crystal & theory & remark & result \\
\hline
Al(111) with Si in a quarter of its top layer & r²SCAN+rVV10 & the added element's arrangement is assumed & work function 4.18 eV \\
gas-phase ion-pair formation e⁻ + AlH2(iBu) → AlH2⁻ + iBu⁺ (rearranged) + e⁻ & B2GP-PLYP-D3(BJ)//ωB97X-D3(BJ) & not checked against measurements & thermochemical threshold energy at 0 K 8.79 eV \\